DFT results

1. an O vacancy with added N near the interface of amorphous Al2O3 on amorphous InGaZnO4, 1.2 Å into the amorphous Al2O3 from interface 1: HISS (remark: one site in one model; a metastable level in HSE06; includes a wider rearrangement of the stack; an unsure charge correction; the same calculation in HSE06 missed its lab check) transition level above valence band of amorphous InGaZnO4 (+4/+3) 1.87 eV
2. an O vacancy near the interface of amorphous HfO2 on amorphous InGaZnO4, 5.1 Å into the amorphous InGaZnO4 from interface 1, at a site bonded to 2 Ga + 1 In + 1 Zn: HISS (remark: one site in one model; one charge is only metastable; the glass itself may hold the carrier; the defect moves or rebonds away from this site; not converged with the cell's size; a lower structure may be missing; the same calculation in HSE06 missed its lab check) transition level above valence band of amorphous InGaZnO4 (+2/0) 4.00 eV
3. O vacancy with added H near the amorphous SiO₂/amorphous InGaZnO₄ interface (model 2), distance from interface 1 into the amorphous SiO₂: 1.7 Å: TASK (remark: one site in one model; the passivant doesn't stay bonded at the defect; includes a wider rearrangement of the stack; an unsure charge correction; its depth differs with its charge; the same calculation in HSE06 missed its lab check) transition level above valence band of amorphous InGaZnO4 (+3/-1) 1.73 eV